KLaS2 (space group R-3m, no. 166), -1.5% uniaxial strain along [1-100] by PET-OMat-S (machine-learned potential) -> min. optical phonon freq. at Γ (imag. as negative) 86.96 cm^-1
In3Ga3P4Sb2 (space group P3m1, no. 156), +3% shear strain between [11-20] and [1-100] by PET-OMat-S (machine-learned potential) -> min. optical phonon freq. at Γ (imag. as negative) 27.12 cm^-1
Y2ZnIn (space group P4/mmm, no. 123), -1.2% uniaxial strain along [001] by DFT (r2SCAN) -> min. optical phonon freq. at Γ (imag. as negative) 103.8 cm^-1
Cs2V2Br5Cl (space group Amm2, no. 38) by DFT (r2SCAN) (remark: not the ground state) -> min. optical phonon freq. at Γ (imag. as negative) 31.24 cm^-1